Simulation summary

Nb2MoCN2 (P-6m2, #187) / WC / DOS near EF (about ±0.4 eV) 0.306 states/eV per atom